Simulation summary

| Compound | Theory | Distance between the Ti and I atoms of the reacting bond in the first reactant [Å] | Mayer bond order of the first reactant's reacting titanium–iodine bond | Hirshfeld stockholder charge of the first reactant's titanium atom [e] | Length of the reacting Si–H bond in the second reactant [Å] | Si-H Mayer BO (reacting bond, reactant 2) | Hirshfeld partial charge on the Si atom of the second reactant [e] |
|---|---|---|---|---|---|---|---|
| gas-phase ligand-exchange reaction TiHI₃ + SiH₄ → TiH₂I₂ + SiH₃I | ωB97X-D3(BJ) | 2.49 | 1.28 | 0.24 | 1.48 | 0.96 | 0.29 |